Computed values

With ωB97X-D3(BJ), we obtain for the gas-phase ligand exchange GaHF2 + SiH4 → GaH2F + SiH3F a d(Ga-F) for the reacting bond of reactant 1 of 1.74 Å, a MBO(Ga–F) for the reacting bond in the first reactant of 1.01, a Hirshfeld stockholder charge of the first reactant's gallium atom of 0.68 e, a r(Si-H) for the reacting bond of reactant 2 of 1.48 Å, a MBO of the reacting Si–H bond in reactant 2 of 0.96 and a Hirshfeld partial charge on the Si atom of the second reactant of 0.29 e.